First-principles data

| compound | space group | case | theory | remark | HSE06 diffusion barrier for interstitial copper along the most favourable path [eV] |
|---|---|---|---|---|---|
| Hf2TaO5N | P21/c | ion: Cu, by: interstitial, directions: 1 | HSE06 (on a learned potential's structures, which DFT didn't relax again where its forces were small, with any size correction from that potential's own relaxations, and in HSE06's lattice) | - | 2.46 |
| CaGaSiN3 | Cc | ion: Cu, by: interstitial, directions: 1 | a search for hops corrected in HSE06 (with a learned potential, which alone relaxed some or all structures) | here with no correction for the supercell's size | 0.73 |